Simulation summary

r2SCAN meta-GGA run on IrCu4Zn4 (space group I4/mmm) finished: imaginary dielectric function ε2 (interband only) at 0.5 eV = 86, imaginary dielectric function ε2 (interband only) at 0.75 eV = 38, imaginary dielectric function ε2 (interband only) at 1 eV = 27, imaginary dielectric function ε2 (interband only) at 1.25 eV = 24, imaginary dielectric function ε2 (interband only) at 1.5 eV = 22, imaginary dielectric function ε2 (interband only) at 2 eV = 22
r2SCAN meta-GGA run on intermetallic La₂AgIn₃ (space group #156) finished: imaginary dielectric function ε2 (interband only) at 3 eV = 11, imaginary dielectric function ε2 (interband only) at 5 eV = 7.7
r2SCAN meta-GGA run on intermetallic Ca₄ScPd₅ (space group #123) finished: imaginary dielectric function ε2 (interband only) at 0.5 eV = 51, imaginary dielectric function ε2 (interband only) at 0.75 eV = 56, imaginary dielectric function ε2 (interband only) at 1 eV = 46, imaginary dielectric function ε2 (interband only) at 1.25 eV = 29, imaginary dielectric function ε2 (interband only) at 1.5 eV = 14, imaginary dielectric function ε2 (interband only) at 2 eV = 7.5
r2SCAN meta-GGA run on palladium copper germanide (PdCu₆Ge₂) (space group #71) finished: imaginary dielectric function ε2 (interband only) at 0.5 eV = 79, imaginary dielectric function ε2 (interband only) at 0.75 eV = 58, imaginary dielectric function ε2 (interband only) at 1 eV = 52, imaginary dielectric function ε2 (interband only) at 1.25 eV = 41, imaginary dielectric function ε2 (interband only) at 1.5 eV = 21, imaginary dielectric function ε2 (interband only) at 2 eV = 14